Computed values

GGA-PBEsol run on InAl3O6 [Cm], neutral vacant aluminum site (Va_Al) (site 1 of 3), 30-atom cell finished: mean outward shift of the defect site's first shell of neighbours = 0.210 Å, largest shift of a host atom = 0.342 Å
GGA-PBE run on Al3PAs2 [P3m1], neutral vacant phosphorus site (Va_P), 54-atom cell finished: mean outward shift of the defect site's first shell of neighbours = -0.128 Å, largest shift of a host atom = 0.464 Å
r²SCAN run on MgSiO3 [R3c], neutral Mg vacancy, 40-atom cell finished: mean outward shift of the defect site's first shell of neighbours = 0.090 Å, largest shift of a host atom = 0.166 Å
rev-vdW-DF2 run on Mo2VReS8 [Pmm2], neutral molybdenum-on-sulfur antisite (Mo_S) (next to 2 Mo and 1 Re), 24-atom cell finished: mean outward shift of the defect site's first shell of neighbours = -0.134 Å, largest shift of a host atom = 0.258 Å